First-principles data

HSE06 ΔSCF on r2SCAN+rVV10 geometries gives a surface Hf atom (bonded to 6 O; 0.8 Å below the adsorbate-free surface's top heavy atom) beside intact adsorbed HCOOH on bare m-HfO2(001) surface (θ = 0.95 nm⁻²) (remark: its lab check passed, but had no case like this; the surface is metastable, as it has a lower form; at best metastable, as a reacted form is lower; a bond of the surface opens; less sure for a transition metal in a compound) a hafnium 4f7/2 core-electron binding energy shift (ΔCEBE) from the same level in the substrate of 0.19 eV.